{"compound": "B1 niobium carbide", "method": "PBEsol", "cell length a [Å]": 4.443, "density [g/cm3]": 7.946, "mean nearest-neighbor separation [Å]": 2.221, "shortest bond length from C to its first coordination sphere [Å]": 2.221, "distance from C to its farthest first-shell neighbor [Å]": 2.221, "experiment": "a = 4.471 Å (cubic), density = 7.82 g/cm³ (face-centred cubic)"}
{"compound": "Pb6S5Se", "space_group": "C2/m", "system": "+3% biaxial strain in the (001) plane", "method": "r²SCAN", "cell length a [Å]": 19.08, "b-axis lattice constant [Å]": 4.377, "unit cell dimension c [Å]": 8.339, "density [g/cm3]": 7.314, "mean nearest-neighbor separation [Å]": 3.009, "shortest bond length from Pb to its first coordination sphere [Å]": 2.977}
{"compound": "HfZrPb2O6", "space_group": "No. 25", "system": "biaxially strained by -2% in the (001) plane", "method": "r²SCAN", "cell length a [Å]": 4.042, "b-axis lattice constant [Å]": 8.088, "unit cell dimension c [Å]": 4.338, "density [g/cm3]": 9.135, "mean nearest-neighbor separation [Å]": 2.114, "shortest bond length from Zr to its first coordination sphere [Å]": 1.969}
{"compound": "In3GaP4", "space_group": "Cm", "system": "-0.5% uniaxial strain along [001]", "method": "r²SCAN", "cell length a [Å]": 15.17, "b-axis lattice constant [Å]": 4.091, "unit cell dimension c [Å]": 7.044, "density [g/cm3]": 4.607, "mean nearest-neighbor separation [Å]": 2.458, "shortest bond length from In to its first coordination sphere [Å]": 2.507}
{"compound": "Al3NP2", "space_group": "No. 21", "system": "+1% strain applied along the [100] axis", "method": "PBEsol", "cell length a [Å]": 5.144, "b-axis lattice constant [Å]": 15.12, "unit cell dimension c [Å]": 5.091, "density [g/cm3]": 2.633, "mean nearest-neighbor separation [Å]": 2.097, "shortest bond length from P to its first coordination sphere [Å]": 2.301}
{"compound": "WMo", "space_group": "Cmme", "method": "PBEsol", "cell length a [Å]": 3.141, "b-axis lattice constant [Å]": 4.448, "unit cell dimension c [Å]": 8.900, "density [g/cm3]": 14.95, "mean nearest-neighbor separation [Å]": 2.717, "shortest bond length from W to its first coordination sphere [Å]": 2.723}
{"compound": "Si5Ge2Sn3", "space_group": "No. 160", "system": "external pressure of 6 GPa", "method": "PBEsol", "cell length a [Å]": 3.971, "unit cell dimension c [Å]": 49.58, "density [g/cm3]": 4.721, "mean nearest-neighbor separation [Å]": 2.403, "shortest bond length from Ge to its first coordination sphere [Å]": 2.390, "distance from Ge to its farthest first-shell neighbor [Å]": 2.577}
{"compound": "TiHf4CN4", "space_group": "No. 160", "system": "biaxially strained by -3% in the (0001) plane", "method": "PBEsol", "cell length a [Å]": 3.070, "unit cell dimension c [Å]": 39.41, "density [g/cm3]": 12.85, "mean nearest-neighbor separation [Å]": 2.193, "shortest bond length from Hf to its first coordination sphere [Å]": 2.205, "distance from Hf to its farthest first-shell neighbor [Å]": 2.251}
{"compound": "BiNi2Lu5", "space_group": "No. 140", "method": "PBE", "cell length a [Å]": 7.486, "unit cell dimension c [Å]": 13.42}
{"compound": "molybdenum phosphide (MoP)", "space_group": "No. 187", "method": "PBEsol", "cell length a [Å]": 3.209, "unit cell dimension c [Å]": 3.172, "density [g/cm3]": 7.450, "mean nearest-neighbor separation [Å]": 2.439, "shortest bond length from Mo to its first coordination sphere [Å]": 2.439, "distance from Mo to its farthest first-shell neighbor [Å]": 2.439, "experiment": "a = 3.23, c = 3.2 Å (WC type), density = 7.271 g/cm³ (X-ray)"}
{"compound": "Zn3CdO4", "space_group": "No. 8", "system": "biaxially strained by +1.2% in the (001) plane", "method": "PBEsol", "cell length a [Å]": 12.31, "b-axis lattice constant [Å]": 3.341, "unit cell dimension c [Å]": 5.707, "density [g/cm3]": 5.998, "mean nearest-neighbor separation [Å]": 1.998, "shortest bond length from Zn to its first coordination sphere [Å]": 1.954}
{"compound": "GeSi4", "space_group": "No. 160", "method": "PBE", "cell length a [Å]": 3.903, "unit cell dimension c [Å]": 47.76, "density [g/cm3]": 2.925, "mean nearest-neighbor separation [Å]": 2.376, "shortest bond length from Ge to its first coordination sphere [Å]": 2.401, "distance from Ge to its farthest first-shell neighbor [Å]": 2.425}
{"compound": "Mo2S3Se", "space_group": "No. 156", "system": "+3.6% strain applied along the [11-20] axis", "method": "PBE+D3(BJ)", "cell length a [Å]": 3.188, "unit cell dimension c [Å]": 12.17, "density [g/cm3]": 5.572, "mean nearest-neighbor separation [Å]": 2.411, "shortest bond length from S to its first coordination sphere [Å]": 2.388, "distance from S to its farthest first-shell neighbor [Å]": 2.427}
{"compound": "lithium indium oxide (LiInO2)", "space_group": "No. 187", "system": "at 4 GPa, starting from the P3m1 structure", "method": "PBE", "cell length a [Å]": 3.682, "unit cell dimension c [Å]": 4.198, "density [g/cm3]": 5.181, "mean nearest-neighbor separation [Å]": 2.099, "minimum distance from In to any other atom [Å]": 2.099}
{"compound": "Ga3AlN2P2", "space_group": "Cm", "method": "PBEsol", "cell length a [Å]": 11.82, "b-axis lattice constant [Å]": 3.505, "unit cell dimension c [Å]": 6.071, "density [g/cm3]": 4.371, "mean nearest-neighbor separation [Å]": 2.047, "lattice parameter β (conventional cell) [degrees]": 99.89}
{"compound": "CdFe2O4", "space_group": "I41/amd", "method": "PBEsol", "cell length a [Å]": 6.025, "unit cell dimension c [Å]": 8.932, "density [g/cm3]": 5.902, "mean nearest-neighbor separation [Å]": 2.016, "shortest bond length from Fe to its first coordination sphere [Å]": 1.993, "distance from Fe to its farthest first-shell neighbor [Å]": 2.067, "experiment": "CdFe2O4 (spinel, Fd-3m): density = 5.76 g/cm³ (X-ray density)"}
{"compound": "WMo7Ir5Pt3", "space_group": "Pm", "method": "PBEsol", "cell length a [Å]": 6.567, "b-axis lattice constant [Å]": 2.736, "unit cell dimension c [Å]": 13.12, "density [g/cm3]": 16.98, "mean nearest-neighbor separation [Å]": 2.696, "lattice parameter β (conventional cell) [degrees]": 95.05}
{"compound": "BST50 (BaSrTi2O6)", "space_group": "No. 38", "method": "PBE", "cell length a [Å]": 3.957, "b-axis lattice constant [Å]": 7.919, "unit cell dimension c [Å]": 8.254, "density [g/cm3]": 5.349, "mean nearest-neighbor separation [Å]": 2.074, "shortest bond length from Ba to its first coordination sphere [Å]": 2.774}
{"compound": "SnSiGe2", "space_group": "No. 8", "system": "biaxially strained by +1% in the (001) plane", "method": "r²SCAN", "cell length a [Å]": 13.77, "b-axis lattice constant [Å]": 4.156, "unit cell dimension c [Å]": 7.116, "density [g/cm3]": 4.842, "mean nearest-neighbor separation [Å]": 2.469, "shortest bond length from Si to its first coordination sphere [Å]": 2.395}
{"compound": "ReVMo2S8", "space_group": "No. 25", "system": "biaxially strained by +3% in the (010) plane", "method": "PBE+D3(BJ)", "cell length a [Å]": 3.241, "b-axis lattice constant [Å]": 11.57, "unit cell dimension c [Å]": 5.605, "density [g/cm3]": 5.415, "mean nearest-neighbor separation [Å]": 2.385, "shortest bond length from S to its first coordination sphere [Å]": 2.362}
{"compound": "CuNiSeTe", "space_group": "R3m", "method": "PBEsol", "cell length a [Å]": 3.650, "unit cell dimension c [Å]": 17.76, "density [g/cm3]": 7.994, "mean nearest-neighbor separation [Å]": 2.511, "shortest bond length from Se to its first coordination sphere [Å]": 2.462, "distance from Se to its farthest first-shell neighbor [Å]": 2.540}
{"compound": "Sn2ScKO6", "space_group": "No. 25", "system": "biaxially strained by -1.5% in the (010) plane", "method": "PBE", "cell length a [Å]": 3.399, "b-axis lattice constant [Å]": 7.888, "unit cell dimension c [Å]": 5.134, "density [g/cm3]": 5.037, "mean nearest-neighbor separation [Å]": 2.088, "shortest bond length from Sn to its first coordination sphere [Å]": 1.980}
{"compound": "V3MnLi2O8", "space_group": "No. 160", "method": "PBE", "cell length a [Å]": 5.795, "unit cell dimension c [Å]": 14.81, "density [g/cm3]": 4.044, "mean nearest-neighbor separation [Å]": 1.947}
{"compound": "SnGeSi6", "space_group": "No. 111", "system": "external pressure of 3 GPa", "method": "PBEsol", "cell length a [Å]": 5.531, "unit cell dimension c [Å]": 5.538, "density [g/cm3]": 3.527, "mean nearest-neighbor separation [Å]": 2.374, "shortest bond length from Si to its first coordination sphere [Å]": 2.350, "distance from Si to its farthest first-shell neighbor [Å]": 2.504}